V_S–H complex near the a-HfO2/1L-MoS2 interface, 1.5 Å into the monolayer MoS2 from interface 1 by r²SCAN+rVV10 (remark: one site in one model; the passivant doesn't stay bonded at the defect; its depth differs with its charge; a broken-symmetry spin state; the same calculation in HSE06 missed its lab check) → ε(+1/0) − E_VBM (monolayer MoS2) 1.16 eV
O vacancy near the interface of amorphous SiO2 on single-layer MoS2, 4.0 Å into the amorphous SiO2 from interface 2, at a site bonded to 2 Si by TASK (remark: one site in one model; one charge is only metastable; the same calculation in HSE06 missed its lab check) → ε(+2/+1) − E_VBM (monolayer MoS2) -0.53 eV, ε(+2/0) − E_VBM (monolayer MoS2) -0.56 eV, ε(+1/0) − E_VBM (monolayer MoS2) -0.59 eV
an O vacancy near the interface of amorphous Al2O3 on monolayer MoS2, 4.4 Å into the amorphous Al2O3 from interface 1, at a site bonded to 3 Al by HISS (remark: one site in one model; one charge is only metastable; not converged with the cell's size; the same calculation in HSE06 missed its lab check) → ε(+1/0) − E_VBM (monolayer MoS2) 2.69 eV